Calculations on SnGe$_3$ (R$\bar{3}$m, rhombohedral) with DFT-r2SCAN yield a lattice constant a of 4.181 Å and a lattice constant c of 40.96 Å. Calculations on lead incorporated on the indium sublattice (PbIn) in AgZn$_2$InTe$_4$ (I$\bar{4}$2m, tetragonal) (1 out of 4) with DD-RSH-CAM yield a largest spin moment on one atom of 0.137 μB. With DFT-PBEsol, we obtain for the (100) surface of TbRu2P2 (I4/mmm) (6.0 Å film) a surface energy of 2.16 J/m2. With DFT-HSE06, we obtain for Hf$_3$Ru$_4$Al (Pmmm, orthorhombic) a volume of 15.9 Å³/atom. With DFT-r2SCAN, we obtain for the (10$\bar{1}$0) Ga$_6$SbAs$_5$ surface (P31m, trigonal) (18.2 Å slab) a theoretical band gap of 1.07 eV. Calculations on Al3B4N6As (R3m) with SCAN yield a density of states within about 0.4 eV of the Fermi level of 0.053 states/eV per atom. Calculations on the (010) ZrPdSn surface (Pnma, orthorhombic) (4.5 Å slab) with DFT-PBEsol yield a density of states within about 0.2 eV of the Fermi level of 0.815 states/eV per atom. With HSEsol, we obtain for oxygen incorporated on the sulfur sublattice (OS) in a sheet of BiSF (14.3% O-doped) (remark: doubtful) an electron affinity of 4.95 eV. Calculations on RuCoCuAl (F$\bar{4}$3m, cubic) with OFR2 yield a density of states within about 0.4 eV of the Fermi level of 1.085 states/eV per atom, a spin polarisation near the Fermi level of -39.75 % and a largest spin moment on one atom of 1.092 μB. With DFT-HSE06, we obtain for a neutral B interstitial in W3RhB3 (Cmcm) (42-atom cell, from the pure elements) (remark: doubtful: it includes the strain energy of another functional's geometry) a defect formation energy of 3.26 eV. With DFT-r2SCAN, we obtain for a thin (110)-oriented layer of HfPd$_2$Sn (slab thickness of about 9 Å) a density of states within about 0.2 eV of the Fermi level of 0.545 states/eV per atom. With DFT-r2SCAN, we obtain for the (11-20) surface of Ag2Cu5 (R-3m) (4.0 Å film) a mean distance to the nearest neighbour of 2.478 Å, a distance between the film's outermost nuclei of 2.979 Å and a shortest distance between two atoms of 2.340 Å. With DFT-r2SCAN, we obtain for Ir$_{12}$Sn$_3$Ge (P$\bar{4}$2m, tetragonal) a density of 18.45 g/cm³, a mean distance to the nearest neighbour of 2.598 Å, a lattice constant a of 5.390 Å, a lattice constant c of 8.477 Å, a mean distance from Ge to its 8 nearest neighbours of 2.598 Å and a mean distance from Sn to its 8 nearest neighbours of 2.660 Å. Calculations on the (11$\bar{2}$0) YSiO surface (R$\bar{3}$m, rhombohedral) (7.5 Å slab) with MACE-MPA-0 (machine-learned potential) yield a surface energy of 1.06 J/m2. Calculations on a thin (0001)-oriented layer of Ru$_2$IrO$_6$ (~8 Å thick ({111} of the parent cubic lattice)) with PBEsol+DMFT yield a largest lasting moment of a d shell in the paramagnet of 0.279 μB, a largest instantaneous moment of a d shell of 1.366 μB and a mass enhancement of the quasiparticles of 1.314. With DFT-HSE06, we obtain for sulfur incorporated on the oxygen sublattice (SO) in Ca$_3$SiO (Imma, orthorhombic) (12.5% S-doped) a lattice constant a of 6.726 Å, a lattice constant b of 9.531 Å, a lattice constant c of 6.783 Å, a mean distance from the doped site to its 6 nearest neighbours of 2.590 Å and a change in volume per atom of 4.408 %. Calculations on the neutral hydrogen interstitial (H$_{\mathrm{i}}$) in LaRhAl$_5$ (P4/mmm, tetragonal) (28-atom host supercell) with r2SCAN-L yield a density of states within about 0.4 eV of the Fermi level of 0.308 states/eV per atom. With PET-MAD-S 1.6 (machine-learned potential), we obtain for BaAuBiSe$_3$ (P2$_1$/m, monoclinic) an energy of formation of -0.98 eV/atom. With rMS-RPBEl, we obtain for Sc$_2$Hf$_2$Ir$_3$ (C2/m, monoclinic) a density of states within about 0.4 eV of the Fermi level of 0.370 states/eV per atom. Calculations on Ag$_2$AsSe$_3$ (Imm2, orthorhombic) with DFT (LDA) yield a density of states within about 0.2 eV of the Fermi level of 0.477 states/eV per atom. With DFT-HSE06, we obtain for the (101) Nb$_4$NiP surface (P4/mcc, tetragonal) (7.7 Å slab) a work function of 4.10 eV. Calculations on a neutral aluminum vacancy (VAl) in La$_6$YAl (P4/mmm, tetragonal) (32-atom host supercell) with DFT-PBEsol yield a density of states within about 0.4 eV of the Fermi level of 1.381 states/eV per atom. Calculations on Sn$_3$InGe$_{11}$C$_3$ (P1, triclinic) (dopant pair: middle) with HSE03 (remark: doubtful: it includes the strain energy of another functional's geometry) yield an interaction energy of the pair (negative for attraction) of -1.010 eV. With r2SCAN+SOC, we obtain for Sc3ZrGa12 (P4/mmm) a density of states within about 0.4 eV of the Fermi level of 0.341 states/eV per atom. With PET-OMat-S (machine-learned potential), we obtain for RhPd$_4$Pt$_4$ (Cm, monoclinic) a volume of 15.3 Å³/atom. With optB88-vdW, we obtain for arsenic incorporated on the sulfur sublattice (AsS) (site 1 of 3) in monoclinic gallium(III) sulfide (Cc, monoclinic) (1 out of 24) a net spin moment of the cell of 1 μB and a largest spin moment on one atom of 0.583 μB. Calculations on NbW3Pt2Al6 (R3m) with vdW-DF3-opt2 yield an energy of formation of -0.39 eV/atom. With BEEF-vdW, we obtain for a neutral gallium vacancy (VGa) (site 1 of 3) in Y$_2$CoNi$_3$Ga$_4$ (P$\bar{4}$m2, tetragonal) (30-atom cell, chemical potentials of the pure elements) (remark: doubtful: it includes the strain energy of another functional's geometry) a defect formation energy of 1.00 eV. Calculations on a neutral gold antisite on the iridium site (AuIr) in Sr$_2$IrAuIn$_4$ (Amm2, orthorhombic) (32-atom cell, chemical potentials of the pure elements) with DFT-PBEsol yield a defect formation energy of -0.65 eV. With rev-vdW-DF2, we obtain for CaZn$_2$Al$_2$ (I4/mmm, tetragonal) a density of states within about 0.4 eV of the Fermi level of 0.344 states/eV per atom. Calculations on gallium incorporated on the silicon sublattice (GaSi) (site 3 of 5) in Sn$_3$Si$_5$Ge$_8$ (Pm, monoclinic) (1 out of 10) with r2SCAN+rVV10 yield a substitution energy of -0.19 eV. Calculations on In substituting for Pd in BaLa2PdO5 (P4/mbm) (1 in 4) with DFT-HSE06 yield a lattice constant a of 6.879 Å, a lattice constant c of 6.044 Å, a mean distance from the doped site to its 4 nearest neighbours of 2.039 Å and a change in volume per atom of 2.284 %.